First-principles data

* amorphous multicomponent oxide with In, Ga and Zn cations in a mole ratio of 2:3:1, O atom (bonded to 1 In and 2 Ga; 3.17 Å from the defect) at an O vacancy (charge +2; the missing O was bonded to 1 In and 2 Ga; nearest metals Ga at 1.9 Å, Ga at 2.3 Å, In at 2.5 Å, In at 3.0 Å and Ga at 3.2 Å): HSE06 on r²SCAN geometries (remark: such values missed their lab check; a learned potential made the glass) quadrupole coupling C_Q of ¹⁷O 4.93 MHz
* gas-phase dissociative ionization e⁻ + PMe2(NEt2) → PMe(NEt2) + CH3⁺ + 2 e⁻: CCSD(T)//ωB97X-D3(BJ) (remark: not checked against measurements) thermochemical threshold energy at 0 K 12.73 eV
* unpassivated TiN(100) surface, reaction Ti(OiPr)4 → Ti(OiPr)3* + OiPr* (dissociative adsorption), 1.16 nm² supercell: RPBE//r²SCAN+rVV10 (remark: not checked against measurements) adsorption energy before reaction (negative if bound) 0.03 eV
* gaseous Ag(OH), name: hydroxosilver: binary-encounter-Bethe (BEB) theory on G0W0 levels//ωB97X-D3(BJ) (remark: not checked against measurements) electron-impact ionization rate coefficient (Maxwellian electrons, kT = 2 eV) 3e-16 m³/s, electron-impact ionization rate coefficient (Maxwellian electrons, kT = 3 eV) 2.2e-15 m³/s, electron-impact ionization rate coefficient (Maxwellian electrons, kT = 5 eV) 1.3e-14 m³/s, electron-impact ionization rate coefficient (Maxwellian electrons, kT = 10 eV) 6.1e-14 m³/s
* MoCl4 adsorbate on a tetragonal MoSi2(112) slab with Si termination and a pre-existing I adlayer of 5.6 atoms nm⁻², supercell area of 1.24 nm²: rev-vdW-DF2 (remark: the surface itself rearranges; the layer rearranges into a higher form than its reference, and a lower one may exist; the search may have missed a lower arrangement of the layer) net Bader charge on the adsorbate -1.23 e, work function change on adsorption 0.23 eV, highest harmonic wavenumber of the adsorbate 332 cm-1
* tungsten diselenide (WSe2) (P63/mmc), 2H, (10-10)[-12-10] shear, all other stress components relaxed: r²SCAN+rVV10 shortest W-Se distance (among the unstrained crystal's neighbours, at the highest stress) 2.46 Å, longest W-Se distance (among the unstrained crystal's neighbours, at the highest stress) 2.61 Å
* O vacancy near the interface of Hf0.5Zr0.5O2 on SiO2 on Si(001), 2.6 Å into amorphous SiO2 from interface 4, the lower (001) face of Si against SiO2, site bonded to 2 Si: HSE06 (remark: one site in one model; one charge is only metastable; includes a wider rearrangement of the stack; not converged with the cell's size; this method missed its lab check) transition level above valence band of Si (+1/0) -1.07 eV, transition level below conduction band of Si (+1/0) 2.19 eV, transition level above valence band of amorphous Hf0.5Zr0.5O2 (+1/0) 2.22 eV, transition level below conduction band of amorphous Hf0.5Zr0.5O2 (+1/0) 3.09 eV, transition level above valence band of amorphous SiO2 (+1/0) 2.74 eV, transition level below conduction band of amorphous SiO2 (+1/0) 4.73 eV
* gallium arsenide (GaAs), Ga-site Hf, lowest-energy configuration for each charge state: DD-r²SCAN relaxation volume (charge 0) 12.6 Å³, slope of the formation energy with tensile biaxial strain in the (001) plane (charge 0, minimum over orientations) -77 meV/%, slope of the formation energy with tensile biaxial strain in the (001) plane (charge 0, maximum over orientations) -49 meV/%, slope of the formation energy with tensile strain under uniaxial stress along [110] (charge 0, minimum over orientations) -38 meV/%, slope of the formation energy with tensile strain under uniaxial stress along [110] (charge 0, maximum over orientations) -24 meV/%
* amorphous Ta2O5 with 4.7 OH per nm², Cl atom (bonded to Mo; accepting an H bond from O; Cl-Mo 2.36 Å) of intact adsorbed MoO2Cl2, coverage 0.79 per nm²: r²SCAN ΔSCF on r²SCAN+rVV10 geometries (remark: not checked against measurements; one small patch, and a learned potential made the glass; the surface is metastable, as it has a lower form) core-level Cl 2p3/2 binding-energy shift (relative to Cl bonded to Mo in gaseous MoO2Cl2) -3.18 eV, initial-state part of the Cl 2p3/2 shift (relative to Cl bonded to Mo in gaseous MoO2Cl2) -1.85 eV, final-state (screening) part of the Cl 2p3/2 shift (relative to Cl bonded to Mo in gaseous MoO2Cl2) -1.33 eV
* clean platinum (111) surface, reaction N2H4 → NHNH2* + H* (dissociative adsorption), 1.07 nm² supercell: RPBE//r²SCAN+rVV10 (remark: r2SCAN+rVV10 missed its lab check on barriers; its electronic state is in doubt) activation barrier (from the adsorbed state) 1.11 eV, transition-state energy (relative to the separated reactants) 0.37 eV, reverse barrier 0.54 eV
* hafnium silicate (HfSiO4) (I41/amd), Si on the Hf site adjacent to Si on the Hf site, charge state +3, C1 symmetry: r2SCAN (remark: further local modes may be missing) mean distance from Si to 2 O neighbours (for the other of the defect's two Si) 1.599 Å, mean distance from Si to 3 O neighbours (for one of the defect's two Si) 1.614 Å, net spin moment 3 μB
* monoclinic hafnium oxide (P21/c), Hf-site Nb adjacent to interstitial O, charge -2, spin 1/2, about C1 symmetry, nucleus: O with 2 Hf at 2.07 to 2.16 Å, 1 Nb at 2.08 Å and 2 O at 2.31 to 2.37 Å, part of the defect, 2.08 Å from the atom with the most spin: HSE06 principal ¹⁷O hyperfine value (smallest in size) 1.97 MHz, principal ¹⁷O hyperfine value (middle in size) 5.55 MHz, principal ¹⁷O hyperfine value (largest in size) -11.8 MHz, core-polarization part of the isotropic ¹⁷O hyperfine coupling 1.84 MHz
* the sixth transition state in the aqueous cleavage of the Si-N bond of Si(OSiH3)2(NH2)-NHSiH3 (a cluster model of silicon oxynitride) by HF with H3PO4, 3 further explicit waters, etchant at 1 mol/L, its parts already together, associative path; at this point: H transfer: ωB97M-V/SMD//B3LYP-D4 Si-N Wiberg bond order (bond to the leaving group) 0.45, intrinsic atomic orbital charge on the central Si 1.81 e, intrinsic atomic orbital charge on the leaving N -0.92 e
* amorphous Ga-Zn oxide (Ga:Zn = 5:1), Ga atom (neighbours O at 1.85, 1.88 and 1.90 Å; nearest metal Ga at 3.07 Å; 5.88 Å from the defect) with the most spin in its sphere at an O vacancy (charge +1; the missing O was bonded to 4 Ga; nearest metals Ga at 1.8 Å, Ga at 2.0 Å, Ga at 2.2 Å, Ga at 2.4 Å and Ga at 3.0 Å): HSE06 on r²SCAN geometries (remark: not checked against measurements; a learned potential made the glass; this method's Ga and In couplings were 30 to 70% too small in two measured radicals; the isotropic part lacks core polarization; this form is never the stable one in HSE06) isotropic ⁶⁹Ga hyperfine coupling 3282 MHz, principal ⁶⁹Ga hyperfine value (smallest in size) 3207 MHz, principal ⁶⁹Ga hyperfine value (middle in size) 3209 MHz, principal ⁶⁹Ga hyperfine value (largest in size) 3430 MHz
* silicon (Si), substitutional Au adjacent to substitutional Ge, charge +1, spin 1, about Cs symmetry, nucleus: Si with 4 Si at 2.35 to 2.36 Å, 5.95 Å from the atom with the most spin, mean of 2 alike: HSE06 (remark: the ground state is unsure) net spin on the atom (in its Voronoi cell) 0.034 electrons, net s spin on the atom (in its PAW sphere) 0.002 electrons, net p spin on the atom (in its PAW sphere) 0.014 electrons, net d spin on the atom (in its PAW sphere) 0.001 electrons
* (0001) surface of β-Si3N4 covered with NH2 (6.0 nm⁻²) and NH (6.0 nm⁻²), reaction N-H* + B(OMe)3 → N-B(OMe)2* + MeOH (first ligand exchange), cell area 1.50 nm²: rev-vdW-DF2//r²SCAN+rVV10 (remark: not checked against measurements) adsorption energy before reaction (negative if bound) -0.51 eV, reaction energy (from the separated reactants to the separated products) 0.04 eV, reaction energy (from the separated reactants to the adsorbed products, before desorption) -0.21 eV, desorption energy of the gaseous product 0.24 eV
* amorphous GaZnO_x (Ga/Zn = 1/2), Zn atom (bonded to 3 O; 2.41 Å from the defect) at an O vacancy (charge +2; the missing O was bonded to 4 Zn; nearest metals Zn at 1.9 Å, Zn at 2.1 Å, Zn at 2.4 Å, Zn at 3.0 Å and Zn at 3.3 Å): HSE06 on r²SCAN geometries (remark: such values missed their lab check; a learned potential made the glass; the sign means little, as η is near 1) quadrupole coupling C_Q of ⁶⁷Zn -47.2 MHz
* Ge(110) with a single hydrogen atom chemisorbed on each first-layer germanium atom, etch step (*Ge)(*GeH)2Ge(OH) + H2O(g) → (*GeH)2Ge(OH)2 + *GeH (H2O breaking the Ge-Ge back bond), cell area 1.36 nm²: r²SCAN+rVV10 (remark: the saddle covers only part of the step) change in the cell's outward dipole (at the transition state, from the surface before the step) 0.22 e Å, Hirshfeld charge of the reacting O atom (at the transition state) -0.19 e, Hirshfeld charge of the reacting H atom (at the transition state) 0.03 e
* amorphous InGaZnO4 surface carrying 6.9 × 10¹⁴ OH/cm², band of the bend of OH bonded to Ga (the lower in wavenumber of 2 such; one mode per cell) at the reacting site before the step O-H* + MoO2Cl2 → O-MoO2Cl* + HCl, 1.2 nm² surface cell: r²SCAN+rVV10 (remark: not checked against measurements; one small patch, and a learned potential made the glass) infrared intensity (per cell, field normal to the surface) 25 km/mol
* vapor-phase conversion of Zr(CH3)2F2 and Al(CH3)3 into Zr(CH3)3F and Al(CH3)2F by exchange of ligands: CCSD(T)//ωB97X-D3(BJ) (remark: not checked against measurements) reaction enthalpy at 298 K 30.6 kJ/mol
* reaction Al(EtCp)(CH3)* → Al(CH3)* + (EtCp)* on Al/Ru-terminated RuAl(110): RPBE//rev-vdW-DF2 (remark: an adsorbate's ring lies on the surface, and has nearly left its metal) activation barrier from the adsorbed reactant 0.06 eV
* bilayer of α-In2Se3-type Al2Te3, upper layer fourfold side up and lower layer fourfold side down, sliding from AbBcA BaCcB to AbBcA CbAaC stacking, sites labeled bottom to top, uppercase for anions and lowercase for cations: LDA (remark: not checked against measurements) energy of a shear domain wall (Frenkel-Kontorova model) 0.784 eV/nm, energy of a tensile domain wall (Frenkel-Kontorova model) 1.367 eV/nm, width of a tensile domain wall (Frenkel-Kontorova model) 6.52 nm
* zinc oxide (ZnO), Zn-site Ag adjacent to O-site F, charge +1, spin 1/2, about Cs symmetry, nucleus: Ag with 3 O at 2.05 to 2.14 Å, part of the defect and with the most spin: PBEsol on HSE06 geometries net spin on the atom (in its Voronoi cell) 0.327 electrons
* breaking by HF in the presence of H3O⁺, in water, of the Si-Si bond of an edge SiHF-Si on a ten-atom silicon cage capped with H (a (100)-face cluster model of silicon), associative reaction path, 1 M etchant as a preformed complex, 3 added explicit waters: ωB97M-V/SMD//B3LYP-D4 (remark: this method missed its lab check; B3LYP-D4 and ωB97M-V disagree, so the saddle may be misplaced) Gibbs energy barrier at 25 °C (largest rise from the reactants or any minimum reached first) 99.8 kJ/mol, log10 of the Eyring rate per bond in s⁻¹ (25 °C, 1 mol/L of preassociated etchant) -4.7
* ordered In0.25Al0.75P (P-43m), Al-site Ru, chemically ordered alloy, elemental reservoirs (Δμi = 0 for all species): r²SCAN with HSE06 band edges (remark: not checked against measurements) formation energy with Fermi level in mid gap 2.61 eV, most stable charge with Fermi level in mid gap 0.00 e
* Ta substituting for Sc at the Σ5 (310)[001] symmetric tilt grain boundary in L12 Al3Sc, areal solute density 0.95 atoms/nm²: r2SCAN shortest Ta-Al distance 2.77 Å, shortest Ta-Sc distance 3.42 Å, expansion normal to the boundary, relative to the clean one -0.02 Å
* zinc blende ZnS, S-site Si, dopant-favourable growth limit, (Δμ_Si, Δμ_S) = (0, -1.97) eV with respect to the elements: r²SCAN with HSE06 band edges (remark: an unsure finite-size correction; not checked against measurements) formation energy with Fermi level at valence band top (charge +4) 0.16 eV, formation energy with Fermi level at valence band top (charge +3) 0.73 eV
* β-gallium oxide (C2/m), Ga-site Li adjacent to Ga-site Ti, charge +1, spin 1, on the Ga site with 4 O at a mean 1.84 Å and the Ga site with 6 O at a mean 2.00 Å, about C1 symmetry, nucleus: O with 2 Ga at 1.89 to 2.01 Å and 1 Li at 1.93 Å, with the most spin: PBEsol on HSE06 geometries isotropic ¹⁷O hyperfine coupling a -16.4 MHz, axial ¹⁷O hyperfine coupling b (A∥ = a + 2b) -47.7 MHz, quadrupole coupling eQVzz/h of ¹⁷O -7.88 MHz, net spin on the atom (in its Voronoi cell) 0.628 electrons
* the reaction SiH3Cl* → SiH2Cl* + H* on Si-terminated TaSi2(10-12) precovered with 11.8 Si per nm², 1.53 nm² cell: rev-vdW-DF2 Si-H distance in the transition state (breaking bond) 1.63 Å, magnitude of the transition state's imaginary frequency (rigid slab) 281 cm-1, net Bader charge on the adsorbate in the transition state -0.26 e, zero-point correction to the forward barrier -0.07 eV
* aluminum nitride (AlN), Al-site Mg adjacent to Al-site Zn, lowest-energy configuration for each charge state: HSE06 (remark: not checked against measurements) lowest principal value of the elastic dipole (positive if it expands the crystal) (charge -1, Fermi level at the valence band top) 1.5 eV, middle principal value of the elastic dipole (positive if it expands the crystal) (charge -1, Fermi level at the valence band top) 17.6 eV, highest principal value of the elastic dipole (positive if it expands the crystal) (charge -1, Fermi level at the valence band top) 17.9 eV
* gas-phase dissociative ionization e⁻ + Cu(nacnac)(CNMe) → Cu(CNMe)⁺ + nacnac + 2 e⁻, CNMe: methyl isocyanide, nacnac: N,N'-dimethyl-2,4-pentanediiminato: ωB97M-V//ωB97X-D3(BJ) (remark: not checked against measurements) thermochemical threshold energy at 0 K 9.55 eV
* GaAlAs2 (P-4m2) with Mg on 12.5% of the Ga sites (1.4×10²¹ cm⁻³), ordered alloy, periodic array of neutral dopants, at the undoped r2SCAN lattice, no spin-orbit coupling: HSE06 on r²SCAN geometries (remark: not checked against measurements) shift on doping of the lowest level into which the conduction band edge splits 0.041 eV, spectral weight of the lowest level into which the conduction band edge splits 49 %, shift on doping of the second-lowest level into which the conduction band edge splits 0.433 eV, spectral weight of the second-lowest level into which the conduction band edge splits 38 %